Computed values

With r2SCAN, we obtain for Ag2RhY3 (space group #65) a N(EF) of 0.64 per eV per atom.
With r2SCAN, we obtain for Y4W2Si3C3 (space group C2/c) a N(EF) of 0.37 per eV per atom.
Calculations on As2BaCu2La (space group #164) with r2SCAN yield a N(EF) of 0.55 per eV per atom.
Calculations on Ge2LaRuSc (space group #119) with r2SCAN yield a N(EF) of 0.56 per eV per atom.
Calculations on CaLa2Te2 (space group #127) with r2SCAN+rVV10 yield a N(EF) of 0.82 per eV per atom.
Calculations on Ag4Cl5 (space group #2) with r2SCAN+rVV10 yield a N(EF) of 0.57 per eV per atom.
With r2SCAN, we obtain for Fe8YZr3 (space group #160) a N(EF) of 0.52 per eV per atom.
With r2SCAN, we obtain for BaGa2Si2 (space group #62) a N(EF) of 0.11 per eV per atom.
Calculations on CuMnPt4 (space group #11) with r2SCAN yield a N(EF) of 0.62 per eV per atom.
Calculations on Na3CeRh2Se6 (space group C2/m) with r2SCAN yield a N(EF) of 0.31 per eV per atom.
Calculations on CoGa2 (space group #63) with r2SCAN yield a N(EF) of 0.27 per eV per atom.
Calculations on Ni3Se4 (space group P-1) with r2SCAN yield a N(EF) of 0.37 per eV per atom.